[PBEsol on HSE06 geometries] wurtzite GaN, Re_Ga defect, charge q = +2, electron spin 1, symmetry ≈ C_3v: sum of Ga atomic spin populations = 0.22 electrons, sum of N atomic spin populations = 0.55 electrons, sum of Re atomic spin populations = 1.23 electrons